DFT results

Cd4Zn2Se3Te3 (Cm, No. 8)
functional: PBE+D3
harmonic average of the effective mass of holes over crystal directions: 0.157 m_e

NbVSi2 (Cmmm)
functional: DFT-PBE
density of states at the Fermi energy: 0.657 states/eV per atom
mean carrier speed at the Fermi energy: 4.914 10⁵ m/s

Nb3WO8 (C2/m, No. 12), +1.5% [010] uniaxial strain
functional: TPSS
remark: doubtful: the average over energy may be far from the value at the Fermi level itself, and can even change the other way
electronic density of states near the Fermi level (within about 0.4 eV): 0.462 states/eV per atom

Co2TaO4 (Imma, No. 74)
functional: DFT-PBE
ρ: 7.512 g cm⁻³
mean NN distance: 1.995 Å
lattice parameter a: 5.951 Å
lattice parameter b: 6.147 Å
length of lattice vector c: 8.769 Å
mean Ta-site bond distance (CN = 6): 2.041 Å